Computed values

Ag$_{12}$In$_3$Au (#229) was studied in PET-OMat-S (machine-learned potential), where its K$_0$ equals 83 GPa. Within HISS, CsRbK$_2$Pt$_2$Te$_4$ (#5) is found to have a K$_0$ of 25 GPa. Cu$_2$InAlTe$_4$ (#121) was studied in PET-OMat-S (machine-learned potential), where its K$_0$ equals 47 GPa. Within PET-OMat-S+D3(BJ) (machine-learned potential), CdHg6SeTe6 (Imm2) is found to have a K$_0$ of 40 GPa. Within HSE, Zr$_3$In$_2$Al (#123) is found to have a K$_0$ of 104 GPa. Within PET-MAD-S 1.6 (machine-learned potential), YZn$_2$Al$_2$ (#139) is found to have a K$_0$ of 84 GPa. Y$_2$ScRh$_3$ (#65) was studied in GGA-PBEsol, where its K$_0$ equals 130 GPa. Within DFT-LDA, Rb4AuBr2Cl (P2/m) is found to have a K$_0$ of 21 GPa.